Calculated properties

Task: estimate the r2SCAN meta-GGA result for the (1 0 3) surface of orthorhombic N2NbSm (Pnma, no. 62).
Answer: surface energy σ 1.89 J m⁻²

Q: What does r2SCAN meta-GGA give for the (2 1 1) surface of tetragonal Ca4Sb2Te (I-42d, no. 122) (remark: perhaps lowered by a distortion)?
A: The surface energy σ is 0.67 J m⁻².

Q: What does r2SCAN+rVV10 give for the (2 0 -1) surface of monoclinic S7Sn5 (C2/m, no. 12)?
A: The surface energy σ is 0.27 J m⁻².

Task: estimate the r2SCAN+rVV10 result for the (0 0 1) surface of triclinic Hg8Te12TiZn3 (P1, no. 1).
Answer: surface energy σ 0.33 J m⁻²

Task: estimate the r2SCAN meta-GGA result for the (1 0 1) surface of tetragonal IrO4Ta (I4_1md, no. 109) (remark: may be polar).
Answer: surface energy σ 1.80 J m⁻²

Task: estimate the r2SCAN meta-GGA result for the (2 1 0) surface of cubic ReV2W (Fm-3m, no. 225).
Answer: surface energy σ 3.73 J m⁻²

Task: estimate the r2SCAN meta-GGA result for the (3 3 1) surface of L21 AuCuZn2.
Answer: surface energy σ 1.13 J m⁻²

Task: estimate the r2SCAN meta-GGA result for the (100) surface of Li3BaGe2 (C2/m).
Answer: surface energy σ 0.38 J m⁻²

Task: estimate the r2SCAN meta-GGA result for the (1 1 0) surface of tetragonal Al4ErMo2 (I4/mmm, no. 139).
Answer: surface energy σ 1.85 J m⁻²

Task: estimate the r2SCAN meta-GGA result for the (-1 1 1) surface of triclinic CCaO3 (P-1, no. 2).
Answer: surface energy σ 0.44 J m⁻²
In the lab, CCaO3 (R-3c) shows a surface energy of 0.23 J/m² (experimental).

Q: What does r2SCAN meta-GGA give for the (110) surface of BaPd2PbAs (I4/mmm)?
A: The surface energy σ is 0.65 J m⁻².

Q: What does r2SCAN meta-GGA give for the (10-11) surface of hexagonal SSb3Zr5 (P6_3/mcm, no. 193)?
A: The surface energy σ is 1.12 J m⁻².

Q: What does r2SCAN meta-GGA give for the (1 0 0) surface of cubic Mg7NiO32Sc16 (P-43m, no. 215)?
A: The surface energy σ is 1.33 J m⁻².

Q: What does r2SCAN+rVV10 give for the (0001) surface of TaS (P63/mmc)?
A: The surface energy σ is 1.09 J m⁻².

Task: estimate the r2SCAN+rVV10 result for the (1 0 3) surface of orthorhombic LiO3Sc2 (Immm, no. 71).
Answer: surface energy σ 1.26 J m⁻²

Q: What does r2SCAN meta-GGA give for the (1 1 1) surface of L21 AgAuZn2?
A: The surface energy σ is 1.04 J m⁻².